[r2SCAN+D3(BJ)] Sn3La6O2 (101) (I4/mmm), 9.5 Å film: work function = 2.06 eV
[r2SCAN] RhTeCl, neutral Cl-on-Te antisite in a sheet, 36-atom cell (remark: doubtful): ionization potential = 4.76 eV
[PET-OMat-S (machine-learned potential)] Sn4As3S (Cmmm), neutral arsenic vacancy (V(As)) (site 2 of 2), 32-atom cell, from the pure elements: defect formation energy = 0.47 eV
[r2SCAN] TaNbW6 (Imm2), (100) surface, 7.9 Å film: surface energy = 4.04 J/m²
[r2SCAN] Ge2Si5 (Cm), neutral germanium vacancy (V(Ge)) (site 2 of 4), 42-atom cell, Si-rich: defect formation energy = 3.27 eV
[r2SCAN] Zn3Cd2S4Se (010) (Imm2), 7.9 Å film: ionization potential = 5.82 eV
[PET-OMAD-S (machine-learned potential)] bcc gold, substitutional tin (Sn(Au)), 1 in 54: substitution energy = -0.25 eV
[r2SCAN+D3(BJ)-ATM] OsCl4 (Cmmm), neutral Cl vacancy (1-fold site), 30-atom cell: calculated widest gap near the Fermi level = 0.304 eV, calculated gap between filled and empty levels = 0.268 eV
[evGW0@r2SCAN] Zn6Se4TeS (C222): calculated band gap = 2.70 eV
[rVV10] ZrCu2S3 (P21/m): energy of formation = -0.89 eV per atom
[LDA] GaCu2LaGe (100) (P4/nmm), 8.4 Å film (remark: doubtful: it includes the strain energy of another functional's geometry): surface energy = 1.55 J/m²
[PBEsol+D3(BJ)] Ca3STe2 (10-10) (P63/mmc), 11.0 Å film (remark: doubtful: the cells may differ in a second way, such as a distortion that only some of them made, so their differences needn't come from the stated change): calculated band gap = 0.18 eV
[PBEsol+SOC] NdTeCl, (001) film, about 8 Å thick, with S for the outermost Te: net moment = 0.99 μB per atom
[HSE12s+SOC] LaAlGe2, (001) film, about 7 Å thick (on the ordered crystal's own axes) (remark: doubtful: this k-mesh is coarse for a metal): work function = 3.72 eV
[r2SCAN+D3(BJ)-ATM] Ru6Hf2B (Fm-3m), gallium dopant on a boron site (Ga(B)), 1 in 4: density of states within about 0.4 eV of the Fermi level = 0.996 states/eV per atom
[r2SCAN+D3(BJ)] MoSeTe (Pnnm), sheet, 1 layer: ionization potential = 5.18 eV